In3Ga2P3As2 (space group Imm2), +0.75% biaxial strain in the (010) plane
functional: DFT-LDA
remark: doubtful: the gap is so narrow that the bands may be inverted
hole conductivity effective mass (directional harmonic mean): 0.062 m0

HfVSe4 (space group Pc)
functional: DFT (r2SCAN)
remark: doubtful: it includes the strain energy of another functional's geometry
enthalpy of formation: -0.99 eV per atom

wurtzite GaN, +3.6% biaxial strain in the (0001) plane
functional: GW (G₀W₀@LDA)
theoretical band gap: 2.34 eV
measured: unstrained GaN (wurtzite, P63mc): band gap 3.39 eV (298 K)

InGa2P2As (space group Cm)
functional: HSE06+D3(BJ)
theoretical band gap: 1.70 eV